polonium (space group No. 221) by r2SCAN+rVV10 => average Bader volume of Po 36.5 Å^3
CaNi3ZnAl (space group P2/m) by r2SCAN => average Bader volume of Ca 12.9 Å^3, average Bader volume of Ni 16.7 Å^3, average Bader volume of Zn 16.6 Å^3, average Bader volume of Al 9.0 Å^3
MgAlF5·2H2O (space group Imma) by r2SCAN => average Bader volume of Mg 4.5 Å^3, average Bader volume of Al 3.0 Å^3, average Bader volume of O 17.5 Å^3, average Bader volume of H 1.8 Å^3, average Bader volume of F 13.6 Å^3
LaAgSn2 (space group No. 63) by r2SCAN => average Bader volume of La 25.8 Å^3, average Bader volume of Ag 22.9 Å^3, average Bader volume of Sn 29.1 Å^3
SrPtSb-type BaPtAs by r2SCAN+rVV10 => average Bader volume of Ba 25.8 Å^3, average Bader volume of Pt 27.0 Å^3, average Bader volume of As 24.1 Å^3
BaCu2Sb2Se6 (space group No. 2) by r2SCAN+rVV10 => average Bader volume of Ba 28.9 Å^3, average Bader volume of Cu 17.5 Å^3, average Bader volume of Sb 22.2 Å^3, average Bader volume of Se 34.2 Å^3
ScTi2Zn3 (space group No. 123) by r2SCAN => average Bader volume of Sc 12.0 Å^3, average Bader volume of Ti 12.4 Å^3, average Bader volume of Zn 20.5 Å^3
KScP2S6 (space group No. 43) by r2SCAN+rVV10 => average Bader volume of K 21.3 Å^3, average Bader volume of Sc 10.2 Å^3, average Bader volume of P 11.2 Å^3, average Bader volume of S 33.9 Å^3
Cs3LiCe2Te6 (space group C2/m) by r2SCAN+rVV10 => average Bader volume of Cs 40.5 Å^3, average Bader volume of Li 4.8 Å^3, average Bader volume of Ce 21.5 Å^3, average Bader volume of Te 51.1 Å^3
LaBCO (space group No. 47) by r2SCAN => average Bader volume of Ba 22.0 Å^3, average Bader volume of La 17.0 Å^3, average Bader volume of Cu 10.7 Å^3, average Bader volume of O 12.3 Å^3
SrFe5As3 (space group No. 63) by r2SCAN => average Bader volume of Sr 18.6 Å^3, average Bader volume of Fe 12.7 Å^3, average Bader volume of As 22.6 Å^3
PbBiVO5 (space group No. 12) by r2SCAN => average Bader volume of Pb 21.1 Å^3, average Bader volume of Bi 19.1 Å^3, average Bader volume of V 7.5 Å^3, average Bader volume of O 14.8 Å^3